Calculated properties

Interstitial B in monoclinic HfO2 (space group P21/c) (charge 0, spin 1/2, about C1 symmetry, nucleus: O with 3 Hf at 2.01 to 2.11 Å, 2.63 Å from the atom with the most spin) was studied in HSE06 hybrid DFT (remark: this charge is never the stable one), where its smallest-magnitude principal value of the ¹⁷O hyperfine tensor equals -10.2 MHz, its ¹⁷O principal hyperfine coupling constant (middle by magnitude) equals -10.4 MHz, its oxygen-17 hyperfine interaction tensor eigenvalue farthest from zero equals -19.8 MHz and its core spin-polarisation contribution to A_iso(¹⁷O) equals 2.30 MHz. Rhenium replacing silicon (ReSi) in alpha-quartz silicon dioxide (space group No. 154) (charge -1, spin 2, about C2 symmetry, nucleus: O with 1 Si at 1.57 Å and 1 Re at 1.95 Å, 1.95 Å from the atom with the most spin, mean of 2 alike) was studied in HSE06 hybrid DFT (remark: the ground state is unsure), where its smallest-magnitude principal value of the ¹⁷O hyperfine tensor equals 0.28 MHz, its ¹⁷O principal hyperfine coupling constant (middle by magnitude) equals -5.14 MHz, its oxygen-17 hyperfine interaction tensor eigenvalue farthest from zero equals -8.60 MHz and its core spin-polarisation contribution to A_iso(¹⁷O) equals 3.14 MHz. Fluorine replacing oxygen (FO) in cubic yttrium(III) oxide (space group No. 206) (charge 0, spin 1/2, about C1 symmetry, nucleus: O with 4 Y at 2.22 to 2.29 Å, 2.22 Å from the atom with the most spin) was studied in HSE06 hybrid DFT (remark: this charge is never the stable one), where its smallest-magnitude principal value of the ¹⁷O hyperfine tensor equals -9.68 MHz, its ¹⁷O principal hyperfine coupling constant (middle by magnitude) equals -10.1 MHz, its oxygen-17 hyperfine interaction tensor eigenvalue farthest from zero equals -18.5 MHz and its core spin-polarisation contribution to A_iso(¹⁷O) equals 1.53 MHz. Within HSE06 hybrid DFT, arsenic replacing oxygen (AsO) in zinc(II) oxide (charge +1, spin 1, about C1 symmetry, nucleus: O with 4 Zn at 1.94 to 1.99 Å, 3.3 Å from the atom with the most spin) is found to have a smallest-magnitude principal value of the ¹⁷O hyperfine tensor of -7.24 MHz, a ¹⁷O principal hyperfine coupling constant (middle by magnitude) of -7.33 MHz, an oxygen-17 hyperfine interaction tensor eigenvalue farthest from zero of -22.6 MHz and a core spin-polarisation contribution to A_iso(¹⁷O) of 4.22 MHz. Within HSE06 hybrid DFT, Ti on Zr's site in monoclinic ZrO2 (space group P21/c) (charge -2, spin 1, about C1 symmetry, nucleus: O with 2 Zr at 1.98 to 2.06 Å and 1 Ti at 2.15 Å, 2.15 Å from the atom with the most spin) is found to have a smallest-magnitude principal value of the ¹⁷O hyperfine tensor of 2.87 MHz, a ¹⁷O principal hyperfine coupling constant (middle by magnitude) of 3.32 MHz, an oxygen-17 hyperfine interaction tensor eigenvalue farthest from zero of 4.03 MHz and a core spin-polarisation contribution to A_iso(¹⁷O) of -0.17 MHz. Within HSE06 hybrid DFT, the vacancy–vacancy complex (VO–VO) in hexagonal lanthanum(III) oxide (space group No. 164) (charge +1, spin 1/2, on the O site with 6 La at a mean 2.73 Å and the O site with 4 La at a mean 2.39 Å, about Cs symmetry, nucleus: O with 6 La at 2.59 to 2.82 Å, 2.59 Å from the atom with the most spin) is found to have a smallest-magnitude principal value of the ¹⁷O hyperfine tensor of -4.70 MHz, a ¹⁷O principal hyperfine coupling constant (middle by magnitude) of -4.71 MHz, an oxygen-17 hyperfine interaction tensor eigenvalue farthest from zero of -7.70 MHz and a core spin-polarisation contribution to A_iso(¹⁷O) of 0.71 MHz. Ga on Hf's site in HfZrO4 (space group Pc) (polar orthorhombic phase, Hf and Zr in alternate (001) planes, charge +1, spin 1, about C1 symmetry, nucleus: O with 1 Ga at 2.01 Å, 1 Zr at 2.35 Å and 1 Hf at 2.47 Å, with the most spin) was studied in HSE06 hybrid DFT (remark: a lower, rearranged state exists), where its smallest-magnitude principal value of the ¹⁷O hyperfine tensor equals 36.0 MHz, its ¹⁷O principal hyperfine coupling constant (middle by magnitude) equals 39.1 MHz, its oxygen-17 hyperfine interaction tensor eigenvalue farthest from zero equals -156 MHz and its core spin-polarisation contribution to A_iso(¹⁷O) equals 57.0 MHz. Within HSE06 hybrid DFT, Al on Zn's site next to a vacancy of Zn in InGaZnO4 (space group P2/m) (Ga and Zn ordered in rows, charge 0, spin 1/2, about C1 symmetry, nucleus: O with 3 In at 2.10 Å, 3.1 Å from the atom with the most spin) (remark: this charge is never the stable one) is found to have a smallest-magnitude principal value of the ¹⁷O hyperfine tensor of -2.24 MHz, a ¹⁷O principal hyperfine coupling constant (middle by magnitude) of -2.44 MHz, an oxygen-17 hyperfine interaction tensor eigenvalue farthest from zero of -18.8 MHz and a core spin-polarisation contribution to A_iso(¹⁷O) of 4.50 MHz. Within HSE06 hybrid DFT, a vacancy of O next to a vacancy of O in HfSiO4 (space group I41/amd) (charge +1, spin 1/2, about C2v symmetry, nucleus: O with 1 Si at 1.63 Å and 2 Hf at 2.14 to 2.22 Å, 3.51 Å from the atom with the most spin, mean of 4 alike) is found to have a smallest-magnitude principal value of the ¹⁷O hyperfine tensor of -2.45 MHz, a ¹⁷O principal hyperfine coupling constant (middle by magnitude) of -2.51 MHz, an oxygen-17 hyperfine interaction tensor eigenvalue farthest from zero of -7.35 MHz and a core spin-polarisation contribution to A_iso(¹⁷O) of 1.10 MHz. Nitrogen replacing oxygen (NO) in α-quartz germanium oxide (charge 0, spin 1/2, about C1 symmetry, nucleus: O with 2 Ge at 1.74 to 1.75 Å, 2.98 Å from the atom with the most spin) was studied in HSE06 hybrid DFT, where its smallest-magnitude principal value of the ¹⁷O hyperfine tensor equals 2.93 MHz, its ¹⁷O principal hyperfine coupling constant (middle by magnitude) equals 3.01 MHz, its oxygen-17 hyperfine interaction tensor eigenvalue farthest from zero equals -6.90 MHz and its core spin-polarisation contribution to A_iso(¹⁷O) equals 2.56 MHz. Within HSE06 hybrid DFT, the oxygen–aluminum complex (O_i–Al_Ga) in beta-gallia (charge +1, spin 1/2, on the Ga site with 6 O at a mean 2.00 Å, about C1 symmetry, nucleus: O with 3 Ga at 1.84 to 1.94 Å, 2.61 Å from the atom with the most spin) is found to have a smallest-magnitude principal value of the ¹⁷O hyperfine tensor of -2.05 MHz, a ¹⁷O principal hyperfine coupling constant (middle by magnitude) of -2.30 MHz, an oxygen-17 hyperfine interaction tensor eigenvalue farthest from zero of -13.7 MHz and a core spin-polarisation contribution to A_iso(¹⁷O) of 2.87 MHz. B on Si's site next to a vacancy of O in Si2N2O (space group Cmc21) (charge 0, spin 1/2, about C1 symmetry, nucleus: O with 2 Si at 1.62 Å, 4.21 Å from the atom with the most spin) was studied in HSE06 hybrid DFT, where its smallest-magnitude principal value of the ¹⁷O hyperfine tensor equals -2.51 MHz, its ¹⁷O principal hyperfine coupling constant (middle by magnitude) equals -2.59 MHz, its oxygen-17 hyperfine interaction tensor eigenvalue farthest from zero equals -4.74 MHz and its core spin-polarisation contribution to A_iso(¹⁷O) equals 0.48 MHz. The hydrogen–hydrogen complex (H_i–H_i) in rutile titania (charge 0, spin 1, about C1 symmetry, nucleus: O with 3 Ti at 1.87 to 2.03 Å, 5.85 Å from the atom with the most spin) was studied in HSE06 hybrid DFT, where its smallest-magnitude principal value of the ¹⁷O hyperfine tensor equals 0.25 MHz, its ¹⁷O principal hyperfine coupling constant (middle by magnitude) equals 3.95 MHz, its oxygen-17 hyperfine interaction tensor eigenvalue farthest from zero equals 4.92 MHz and its core spin-polarisation contribution to A_iso(¹⁷O) equals -0.59 MHz. The hydrogen–nitrogen complex (H_i–N_O) in cassiterite (stannic oxide) (charge +1, spin 1/2, about Cs symmetry, nucleus: O with 3 Sn at 2.07 to 2.09 Å and 1 H at 2.32 Å, 2.92 Å from the atom with the most spin, mean of 2 alike) was studied in HSE06 hybrid DFT (remark: a lower, rearranged state exists), where its smallest-magnitude principal value of the ¹⁷O hyperfine tensor equals -0.17 MHz, its ¹⁷O principal hyperfine coupling constant (middle by magnitude) equals -0.52 MHz, its oxygen-17 hyperfine interaction tensor eigenvalue farthest from zero equals -8.32 MHz and its core spin-polarisation contribution to A_iso(¹⁷O) equals 1.78 MHz. The oxygen–boron complex (ON–BSi) in beta-trisilicon tetranitride (charge -1, spin 1/2, on the N site with 3 Si at a mean 1.74 Å, about C1 symmetry, nucleus: O with 2 Si at 1.63 to 1.64 Å, part of the defect, 2.71 Å from the atom with the most spin) was studied in HSE06 hybrid DFT (remark: this charge is never the stable one), where its smallest-magnitude principal value of the ¹⁷O hyperfine tensor equals -6.91 MHz, its ¹⁷O principal hyperfine coupling constant (middle by magnitude) equals -6.96 MHz, its oxygen-17 hyperfine interaction tensor eigenvalue farthest from zero equals -8.50 MHz and its core spin-polarisation contribution to A_iso(¹⁷O) equals 0.10 MHz. Within HSE06 hybrid DFT, O on N's site next to a vacancy of Al in wurtzite AlN (space group P63mc) (charge +1, spin 3/2, about Cs symmetry, nucleus: O with 3 Al at 1.83 to 1.84 Å, part of the defect, 3.49 Å from the atom with the most spin) (remark: a state with opposed spins is lower; the ground state is unsure) is found to have a smallest-magnitude principal value of the ¹⁷O hyperfine tensor of -0.23 MHz, a ¹⁷O principal hyperfine coupling constant (middle by magnitude) of -0.27 MHz, an oxygen-17 hyperfine interaction tensor eigenvalue farthest from zero of -2.37 MHz and a core spin-polarisation contribution to A_iso(¹⁷O) of 0.54 MHz.